Simulation summary

Fe6NiGe (C2/m) by r2SCAN meta-GGA → Ni atomic magnetic moment μ(Ni) 1.11 μ_B, Ge atomic magnetic moment μ(Ge) -0.06 μ_B
MnRh$_3$Pt$_{12}$ (P4/mmm) by r2SCAN meta-GGA → Mn atomic magnetic moment μ(Mn) 4.11 μ_B
Na$_2$NiV$_2$O$_4$F$_6$·2H$_2$O (P2$_1$/c) by r2SCAN+U → Ni atomic magnetic moment μ(Ni) 1.70 μ_B, V atomic magnetic moment μ(V) 0.03 μ_B
TaNbVMo (Imm2) by r2SCAN meta-GGA → V atomic magnetic moment μ(V) 0.55 μ_B, Mo atomic magnetic moment μ(Mo) -0.05 μ_B
CsCe(CO$_3$)$_2$ (C2/c) by r2SCAN+U → Ce atomic magnetic moment μ(Ce) 0.95 μ_B
WTeCl$_9$ (P$\bar{1}$) by r2SCAN+U+rVV10 → W atomic magnetic moment μ(W) 0.61 μ_B
Y3TiFe8 (R3m) by r2SCAN meta-GGA → Ti atomic magnetic moment μ(Ti) -1.65 μ_B
KHgPuS$_3$ (Cmcm) by r2SCAN+rVV10 → Pu atomic magnetic moment μ(Pu) 4.77 μ_B
CoNi$_5$ (Amm2) by r2SCAN meta-GGA → Co atomic magnetic moment μ(Co) 2.06 μ_B
K2Co(H2P2O7)2·2H2O (P-1) by r2SCAN+U → Co atomic magnetic moment μ(Co) 2.66 μ_B
HfNbRu$_2$ (P4/mmm) by r2SCAN meta-GGA → Ru atomic magnetic moment μ(Ru) 0.13 μ_B
Na$_3$YNp$_2$S$_6$ (C2/m) by r2SCAN meta-GGA → Np atomic magnetic moment μ(Np) 3.63 μ_B
CuInGaO$_4$ (R3m) by r2SCAN+U → Cu atomic magnetic moment μ(Cu) 0.73 μ_B
Mn3OF5 (P-1) by r2SCAN+U → O atomic magnetic moment μ(O) -0.07 μ_B
MgIn$_2$VF$_6$ (Fm$\bar{3}$m) by r2SCAN+U → V atomic magnetic moment μ(V) 2.30 μ_B
Cs$_3$Tl$_2$NpSe$_6$ (C2/m) by r2SCAN+rVV10 → Tl atomic magnetic moment μ(Tl) 0.05 μ_B, Np atomic magnetic moment μ(Np) 3.08 μ_B